Simulation summary

At the ωB97M-V/SMD//B3LYP-D4 level, the aqueous cleavage of the Si-O bond of SiF3-OSi(CH3)3 (a cluster model of a silylated oxide or low-k film) by acid hydrolysis with H3O⁺ (3 further explicit waters, etchant at 1 mol/L, associative path) (remark: this method missed its lab check; the vibrations don't confirm a saddle) shows a Gibbs free energy of the fourth transition state (Si-O bond cleavage) relative to the separated reactants at 25 °C of 72.9 kJ mol⁻¹.
According to DLPNO-CCSD(T)/CBS//B3LYP-D4 plus ωB97M-V/SMD solvation, F⁻-mediated splitting of Si(OSiH3)F2-OSiH3 (SiO2 model cluster) at its Si–O bond under aqueous conditions (extra explicit waters: 3, etchant: 1 M, mechanism: associative) (remark: this method missed its lab check) has a Gibbs free energy of the fourth transition state (Si-O bond cleavage) relative to the separated reactants at 25 °C of 44.0 kJ mol⁻¹ and a Gibbs free energy of the product complex relative to the separated reactants at 25 °C of 8.3 kJ mol⁻¹.
At the PBE0-D3(BJ)/SMD//B3LYP-D4 level, HF attack on SiF3-OB(OH)3⁻, a cluster representing borosilicate glass, with Si–O bond breaking in aqueous medium (extra explicit waters: 3, etchant: 1 M, mechanism: associative) (remark: this method missed its lab check; in ωB97M-V/SMD it lies below a neighboring minimum, so is no barrier from that side) shows a free energy of the H-transfer transition state TS4 relative to the isolated reactants at 25 °C of -16.6 kJ mol⁻¹.
According to r2SCAN-D4/SMD//B3LYP-D4, the TaO(OH)2-OTaO(OH)2 + HF2⁻ + NH4⁺ reaction (aqueous, Ta-O cleavage, Ta2O5 cluster model) (3 additional explicit water molecules, 1 M preassociated etchant, incoming ligand binds to the metal first) (remark: this method missed its lab check; no saddle was found, so a constrained structure stands in for it; in ωB97M-V/SMD it lies below a neighboring minimum, so is no barrier from that side; includes the metal's uptake of water; the metal may hold too few waters; forms with a further bridge, which can be much lower, were left out) has a Gibbs free energy of the fourth transition state (Ta-O bond cleavage) relative to the separated reactants at 25 °C of -90.3 kJ mol⁻¹.
According to PBE0-D3(BJ)/SMD//B3LYP-D4, the Si-N cleavage reaction in the SiN_x wet etch by aqueous H3PO4 (model cluster Si(NH2)2F-NHSiH3) (1 further explicit water, etchant at 1 mol/L, associative path) (remark: this method missed its lab check; in ωB97M-V/SMD it lies below a neighboring minimum, so is no barrier from that side) has a free energy of the H-transfer transition state TS4 relative to the isolated reactants at 25 °C of -77.3 kJ mol⁻¹ and a free energy ΔG at 25 °C of transition state 5 (transfer of hydrogen) relative to the free reactants of -83.5 kJ mol⁻¹.
According to LC-ωPBE-D3(BJ)/SMD//B3LYP-D4, hydrolysis of the Si–O bond in the SiO2 cluster model SiF3-OSi(OH)3 by H2O in aqueous solution (microsolvated by 3 additional waters, in pure water, associative channel) (remark: this method missed its lab check) has a Gibbs free energy of the fourth transition state (Si-O bond cleavage) relative to the separated reactants at 25 °C of 29.9 kJ mol⁻¹ and a Gibbs free energy of the product complex relative to the separated reactants at 25 °C of 9.8 kJ mol⁻¹.
According to r2SCAN-D4/SMD//B3LYP-D4, the cleavage of the Si–O bond by aqueous NH2O⁻ in the SiF3-OSiH3 cluster model of SiO2 (extra explicit waters: 3, etchant: 1 M, mechanism: associative) (remark: this method missed its lab check) has a free energy ΔG at 25 °C of transition state 4 (formation of the Si-O bond) relative to the free reactants of -45.0 kJ mol⁻¹, a Gibbs free energy of the fourth intermediate (adduct) relative to the separated reactants at 25 °C of -73.3 kJ mol⁻¹, a Gibbs energy of the fifth transition state relative to the separated reactants (Si-O breaks and H transfer, 25 °C) of -30.4 kJ/mol and a Gibbs free energy of the product complex relative to the separated reactants at 25 °C of -66.0 kJ mol⁻¹.
According to ωB97M-V/SMD//B3LYP-D4, the SiH(NH2)2–NHSiH3 + H3PO4 reaction in water (Si–N cleavage, cluster model of H-rich nitride or polysilazane) (extra explicit waters: 3, etchant: 1 M, mechanism: associative) (remark: this method missed its lab check; in ωB97M-V/SMD it lies below a neighboring minimum, so is no barrier from that side) has a free energy of the H-transfer transition state TS4 relative to the isolated reactants at 25 °C of -49.4 kJ mol⁻¹.
At the ωB97M-V/C-PCM//B3LYP-D4 level, the oxidation of the Ge–Si bond in Ge(SiH3)(OH)2-SiH3 (a cluster model of SiGe) by aqueous H2O2 in the presence of F⁻ (3 extra explicit H2O, preassociated etchant at 1 mol/L, multistep oxidation) (remark: this method missed its lab check) shows a Gibbs energy of the fourth transition state relative to the separated reactants (Ge-O forms, O-O breaks and 2 H transfers, 25 °C) of 61.1 kJ/mol and a Gibbs free energy of the product complex relative to the separated reactants at 25 °C of -453.5 kJ mol⁻¹.
At the PBE0-D3(BJ)/SMD//B3LYP-D4 level, aqueous-phase silicon–nitrogen bond cleavage by HF with participation of H3O⁺ in hydrogen-rich nitride or polysilazane modeled as the SiH2(NH2)–NHSiH3 cluster (3 extra explicit H2O, [preassociated etchant] = 1 M, associative mechanism) (remark: this method missed its lab check; in ωB97M-V/SMD it lies below a neighboring minimum, so is no barrier from that side) shows a free energy of the H-transfer transition state TS4 relative to the isolated reactants at 25 °C of -69.0 kJ mol⁻¹.
At the ωB97M-V/C-PCM//B3LYP-D4 level, the silicon nitride wet-etch step in which water, aided by HF, cleaves the Si-N bond of the model cluster Si(NH2)3-NHSiH3 in aqueous solution (extra explicit waters: 3, etchant: 1 M, mechanism: associative) (remark: this method missed its lab check) shows a Gibbs free energy of the fourth transition state (Si-N bond cleavage) relative to the separated reactants at 25 °C of -1.3 kJ mol⁻¹ and a Gibbs free energy of the product complex relative to the separated reactants at 25 °C of -71.5 kJ mol⁻¹.
At the PBE0-D3(BJ)/SMD//B3LYP-D4 level, the aqueous cleavage of the Si-O bond of SiF3-OAs(OH)2 (a cluster model of arsenic-doped oxide) by H3PO4 (3 further explicit waters, etchant at 1 mol/L, associative path) (remark: this method missed its lab check) shows a Gibbs free energy of the fourth transition state (Si-O bond cleavage) relative to the separated reactants at 25 °C of 44.6 kJ mol⁻¹ and a Gibbs free energy of the product complex relative to the separated reactants at 25 °C of 21.8 kJ mol⁻¹.
At the ωB97M-V/SMD//B3LYP-D4 level, the aqueous cleavage of the Ta-O bond of TaO(OH)2-OTaO(OH)2 (a cluster model of Ta2O5) by HO2⁻ (keeping its O-O bond) (3 further explicit waters, etchant at 1 mol/L, a path on which the metal first binds the new group) (remark: this method missed its lab check; no saddle was found, so a constrained structure stands in for it; in ωB97M-V/SMD it lies below a neighboring minimum, so is no barrier from that side; includes the metal's uptake of water; the metal may hold too few waters; forms with a further bridge, which can be much lower, were left out) shows a Gibbs free energy of the fourth transition state (Ta-O bond cleavage) relative to the separated reactants at 25 °C of -91.4 kJ mol⁻¹.
At the r2SCAN-D4/SMD//B3LYP-D4 level, the aqueous etch step in which HF breaks the Si-O bond of the Al-silicate cluster Si(OH)3-OAl(OH)2(H2O) (extra explicit waters: 3, etchant: 1 M, mechanism: associative) (remark: this method missed its lab check; includes the metal's uptake of water; the metal may hold too few waters; forms with a further bridge, which can be much lower, were left out) shows a ΔG_TS4 relative to the sum of the isolated reactants (transfer of 2 H, T = 25 °C) of 10.9 kJ mol⁻¹, a Gibbs free energy of the fourth intermediate (adduct) relative to the separated reactants at 25 °C of 0.4 kJ mol⁻¹, a G_rel of the 5th TS (Si-O bond scission, T = 25 °C, referenced to separated reactants) of 6.3 kJ mol⁻¹ and a Gibbs free energy of the product complex relative to the separated reactants at 25 °C of -19.6 kJ mol⁻¹.
At the ωB97M-V/SMD//B3LYP-D4 level, H3PO4-assisted hydrolysis of the Si–O bond in Si(OH)3-OAl(OH)2(H2O) (aluminum silicate cluster model) in aqueous solution (extra explicit waters: 3, etchant: 1 M, mechanism: associative) (remark: this method missed its lab check; includes the metal's uptake of water; the metal may hold too few waters; forms with a further bridge, which can be much lower, were left out) shows a Gibbs free energy of the fourth transition state (Si-O bond cleavage) relative to the separated reactants at 25 °C of 57.6 kJ mol⁻¹ and a Gibbs free energy of the product complex relative to the separated reactants at 25 °C of 23.4 kJ mol⁻¹.
At the PBE0-D3(BJ)/SMD//B3LYP-D4 level, the aqueous cleavage of the Si-O bond of SiF3-OB(OH)3⁻ (a cluster model of borosilicate glass) by H3PO4 (3 further explicit waters, etchant at 1 mol/L, associative path) (remark: this method missed its lab check; in ωB97M-V/SMD it lies below a neighboring minimum, so is no barrier from that side) shows a ΔG_TS4 relative to the sum of the isolated reactants (transfer of 2 H, T = 25 °C) of 7.6 kJ mol⁻¹.